1. BaAgBi [P6̄m2]: LDA density of states within about 0.2 eV of the Fermi level 0.166 states/eV per atom, mean Fermi velocity 2.933 10⁵ m/s
2. CoAuIn₃ [P3m1]: r2SCAN density of states within about 0.2 eV of the Fermi level 0.306 states/eV per atom
3. Pd₆NiIn₅(001) [Immm], 12.9 Å film: r2SCAN+rVV10 density of states within about 0.2 eV of the Fermi level 0.461 states/eV per atom
4. C11b molybdenum digermanide(100), 9.9 Å film: LDA density of states within about 0.2 eV of the Fermi level 0.594 states/eV per atom
5. TaSSe [R3m]: rev-vdW-DF2 density of states within about 0.2 eV of the Fermi level 0.781 states/eV per atom, mean Fermi velocity 2.646 10⁵ m/s
6. PtAgBi₂ [P3̄m1]: r2SCAN density of states within about 0.2 eV of the Fermi level 0.341 states/eV per atom, mean Fermi velocity 7.873 10⁵ m/s
7. LaNbSi3 [P63/mmc], (11-20) surface, 9.3 Å film: PBEsol density of states within about 0.2 eV of the Fermi level 0.752 states/eV per atom
8. La₃Co₂Ga₃(010) [C2/m], 4.4 Å film: PBEsol density of states within about 0.2 eV of the Fermi level 0.780 states/eV per atom
9. V₄Pd [Fmmm]: HSE06 density of states within about 0.2 eV of the Fermi level 0.818 states/eV per atom
10. Ti₃Ir₂NiGa₃ [P6̄2m]: r2SCAN density of states within about 0.2 eV of the Fermi level 0.224 states/eV per atom
11. Ir2ZnAl [Fm-3m], (110) surface, 8.5 Å film: PBEsol density of states within about 0.2 eV of the Fermi level 0.582 states/eV per atom
12. SrIr₂SnSb(100) [P4/nmm], 8.8 Å film: HSE12s density of states within about 0.2 eV of the Fermi level 0.427 states/eV per atom